HSE06 with spin-orbit coupling predicts that orthorhombic CsSnBr3 (space group Pnma) has a minimum direct gap minus fundamental gap from HSE06 with spin-orbit coupling of 0.00 eV and a spin–orbit lowering of the HSE06 gap Eg of 0.32 eV.
DFT-HSE06 gives ThZnAsN (space group R-3m) a computed direct gap Eg^dir of 1.00 eV and a computed band gap with SOC of 0.76 eV.
DFT-r2SCAN predicts that Ca4ZnSi3 (space group Imm2) has a mean energy for a set of vacant lattice sites of 1.47 eV.
DFT-r2SCAN predicts that In2TeO5 (space group Pnma) has a volume of 13 A^3/atom.